Simulation summary

compound & symmetry & case & method & result \\
\hline
beta-gallium selenide & P6$_{3}$/mmc, #194 & +1.5% uniaxial strain along [1-100], other dimensions held & r2SCAN+D3(BJ) & E$_{strained}$ − E$_{unstrained}$ 1.753 meV atom⁻¹; stress along the uniaxial loading direction (positive for tension) 1.502 GPa \\
hexagonal ordered Ge$_{0.5}$Si$_{0.5}$C & P$\bar{6}$m2, #187 & +1% uniaxial strain along [11-20], other dimensions held & r2SCAN+D3(BJ) & E$_{strained}$ − E$_{unstrained}$ 2.207 meV atom⁻¹; stress along the uniaxial loading direction (positive for tension) 4.838 GPa \\
monoclinic KNa$_{2}$PO$_{3}$S & Cm, #8 & -1% biaxial strain in the (001) plane & DFT (PBEsol) & E$_{strained}$ − E$_{unstrained}$ 0.502 meV atom⁻¹; average in-plane stress (tensile positive) -0.496 GPa \\
hexagonal YTlSe$_{2}$ & P6$_{3}$/mmc, #194 & +2% biaxial strain in the (0001) plane & DFT (PBEsol) & E$_{strained}$ − E$_{unstrained}$ 5.210 meV atom⁻¹; average in-plane stress (tensile positive) 1.469 GPa \\